formula, space group, system, functional, remark, result
La2MgSnO6, #148, conduction-band electrons, HSE06 with spin–orbit coupling, -, absolute Seebeck coefficient S(T = 600 K) at doping level N = 1e+18 cm⁻³ -553 μV/K; absolute Seebeck coefficient S(T = 600 K) at doping level N = 1e+19 cm⁻³ -357 μV/K; absolute Seebeck coefficient S(T = 600 K) at doping level N = 1e+20 cm⁻³ -186 μV/K; absolute Seebeck coefficient S(T = 600 K) at doping level N = 1e+21 cm⁻³ -82 μV/K
Pd6AgAu, P4/mmm, -, r2SCAN with spin–orbit coupling, -, magnetocrystalline anisotropy constant 0.050 MJ/m³; magnetic anisotropy ΔE 0.0064 meV per magnetic atom
B11 TiAu, P4/nmm, -, r2SCAN meta-GGA, -, unsigned quadrupole coupling constant (QCC) of Au 263 MHz; highest nuclear quadrupole resonance frequency of gold 131 MHz
CaCu2O4, I41/a, holes, HSE06 with spin–orbit coupling, "The holes are so heavy that they may hop rather than move in bands, which the calculation assumes", absolute Seebeck coefficient S(T = 300 K) at doping level N = 1e+18 cm⁻³ 818 μV/K; absolute Seebeck coefficient S(T = 300 K) at doping level N = 1e+19 cm⁻³ 620 μV/K; absolute Seebeck coefficient S(T = 300 K) at doping level N = 1e+20 cm⁻³ 422 μV/K; absolute Seebeck coefficient S(T = 300 K) at doping level N = 1e+21 cm⁻³ 225 μV/K
IrCl6F2, P21/c, -, r2SCAN+rVV10, -, V_zz(Ir) -24.2 ×10²¹ V/m²; η_Q(Ir) 0.62; unsigned quadrupole coupling constant (QCC) of Ir 478 MHz; highest nuclear quadrupole resonance frequency of iridium 254 MHz
Hf3SnO8, #3, "V_{Hf} center, 1a site (0, 0, 0), most favorable growth conditions for the defect", r2SCAN with HSE06 band edges, -, defect formation energy at the valence band maximum (q = +4) 3.31 eV
MgZrAuIn, #47, -, r2SCAN meta-GGA, -, η_Q(Zr) 0.11
ScTa6Cl18, #148, -, r2SCAN meta-GGA, -, E_coh (SOC) 4.56 eV per atom
wurtzite beryllia, -, (Li_{Be} + Li_{Be}) complex, HSE06 hybrid DFT, the host may rearrange around Li_Be–Li_Be(+1), spin magnetic moment in the +1 charge state 1 μ_B
MnCoZnGa, #121, -, r2SCAN with spin–orbit coupling, -, magnetocrystalline anisotropy constant -0.036 MJ/m³; magnetic anisotropy ΔE -0.0057 meV per magnetic atom
SrRhN, #131, -, r2SCAN meta-GGA, -, light transmittance τ_v of a 10 nm layer 54 %
Sr2IrZn3, #69, -, r2SCAN meta-GGA, -, V_zz(Ir) 15.6 ×10²¹ V/m²; η_Q(Ir) 0.36; unsigned quadrupole coupling constant (QCC) of Ir 307 MHz; highest nuclear quadrupole resonance frequency of iridium 157 MHz
Hf3Ni12Zn, #123, -, r2SCAN with spin–orbit coupling, -, magnetocrystalline anisotropy constant 0.16 MJ/m³; magnetic anisotropy ΔE 0.20 meV per magnetic atom
La2Ir3Al5, #72, -, r2SCAN meta-GGA, -, η_Q(La) 0.11
SrHgTc2O8, #164, -, r2SCAN+rVV10, -, unsigned quadrupole coupling constant (QCC) of Hg 5.08 MHz; highest nuclear quadrupole resonance frequency of mercury 2.54 MHz; V_zz(Tc) -0.33 ×10²¹ V/m²; η_Q(Tc) 0.00; unsigned quadrupole coupling constant (QCC) of Tc 1.04 MHz; highest nuclear quadrupole resonance frequency of technetium 0.173 MHz
Ba3(BO3)As, P63/mmc, electrons, HSE06 with spin–orbit coupling, -, (PF/τ)_max (900 K) 48 ×10¹⁰ W/(m K² s)
rock-salt lead(II) telluride, -, F_{Te} center, DD-RSH-CAM, -, (+/−) thermodynamic transition level above the valence band edge 0.82 eV; (+/−) thermodynamic transition level below the conduction band edge 0.11 eV
ScMn2B6, Immm, -, r2SCAN with spin–orbit coupling, -, magnetocrystalline anisotropy constant 0.22 MJ/m³
KMn(CN)3, #14, -, r2SCAN meta-GGA, -, Curie–Weiss temperature -34 K
ThOs2Si2, #139, -, r2SCAN meta-GGA, -, V_zz(Os) 10.2 ×10²¹ V/m²; η_Q(Os) 0.00
Sc3PtAuIn3, #174, -, r2SCAN meta-GGA, -, V_zz(Au) 13.2 ×10²¹ V/m²; η_Q(Au) 0.00; unsigned quadrupole coupling constant (QCC) of Au 174 MHz; highest nuclear quadrupole resonance frequency of gold 87.1 MHz
Y2Pt3Cu, #194, -, r2SCAN meta-GGA, -, V_zz(Pt) -22.9 ×10²¹ V/m²; η_Q(Pt) 0.66
NbIrB3, #63, -, r2SCAN meta-GGA, -, unsigned quadrupole coupling constant (QCC) of Ir 219 MHz; highest nuclear quadrupole resonance frequency of iridium 114 MHz
LaTe2 (lanthanum ditelluride), #129, -, r2SCAN with spin–orbit coupling, "The undoped crystal's own electrons and holes change the coefficient by 10 μV/K or more up to 10²⁰ per cm³ at 300 K, up to 10²¹ at 600 K and up to 10²¹ at 900 K, and the second set's often at heavier doping and lower temperature too. Those values hang on the overlap, and on giving electrons and holes the same relaxation time. r2SCAN can close a real gap", intrinsic thermopower at 300 K with a scattering rate proportional to the density of states 7 μV/K
Y3Fe2CoNi6, #166, -, r2SCAN meta-GGA, -, spin polarization at E_F -29 %
Li2EuGeSe4, #121, -, r2SCAN+U, -, Néel temperature 7.7 K; mean-field critical temperature 10 K; Curie–Weiss temperature -11 K; spin-wave bandwidth 0.78 meV; maximum spin wave speed c_max 0.47 km/s; magnon velocity (minimum) 0.38 km/s
Ba2LaMnTe5, #36, -, r2SCAN+rVV10 shifted to the HSE06 gap, -, direct absorption coefficient at 589 nm 10 per μm
Li2FeCl4 (lithium iron(II) chloride), #65, -, r2SCAN+U shifted to the HSE06 gap, -, "refractive index n_a at 589 nm 1.78; n_b(589 nm) 1.81; n (E ∥ c, λ = 589 nm) 1.81"
InAl7N8, #8, "Al_{In} center, atomic chemical potentials pinned by the products of host decomposition", r2SCAN with HSE06 band edges, "Its formation energy is below zero at every Fermi level, so either the crystal takes up this defect in bulk, or a competing phase that would limit it isn't listed", defect formation energy at the valence band maximum (q = 0) -0.76 eV
monoclinic InVO4, C2/m, -, r2SCAN meta-GGA, -, polaron effective mass m*_p (electron) 13 m_e; effective mass of the hole polaron 13 m_e
TiMn3Ga2C2, #156, -, r2SCAN with spin–orbit coupling, -, orbital moment μ_L of Ti for spins parallel to the a axis -0.010 μ_B
Y3Zr3IrTe2, #189, -, r2SCAN meta-GGA, -, V_zz(Ir) 24.9 ×10²¹ V/m²; η_Q(Ir) 0.00; unsigned quadrupole coupling constant (QCC) of Ir 492 MHz; highest nuclear quadrupole resonance frequency of iridium 246 MHz